{"formula": "TaNbN", "sg": "P31m, No. 157", "case": "substitutional carbon impurity at the nitrogen site (C_{N}) (site 2 of 2), 1 in 9", "xc": "r²SCAN", "lattice constant a [Å]": 5.314, "lattice constant c [Å]": 4.950, "mean distance from the doped site to its 6 nearest neighbours [Å]": 2.161, "change in volume per atom [%]": 0.417}
{"formula": "Al2CS", "sg": "R3m, No. 160", "case": "under -2% of biaxial strain in the (0001) plane (on the ordered crystal's own axes)", "xc": "PBE", "lattice constant a [Å]": 3.386, "lattice constant c [Å]": 18.39}
{"formula": "LiGeTaO5", "sg": "C2/c, No. 15", "case": "substitutional sodium impurity at the lithium site (Na_{Li}), 1 in 4", "xc": "PBEsol", "lattice constant a [Å]": 7.565, "lattice constant b [Å]": 8.295, "lattice constant c [Å]": 7.510, "mean distance from the doped site to its 3 nearest neighbours [Å]": 2.222, "change in volume per atom [%]": 2.199}
{"formula": "Ba2ZrNbO6", "sg": "Fm-3m", "case": "Fe substituting for Nb, 1 in 4", "xc": "PBE", "remark": "doubtful", "lattice constant a [Å]": 8.312, "mean distance from the doped site to its 6 nearest neighbours [Å]": 2.069, "change in volume per atom [%]": -1.583}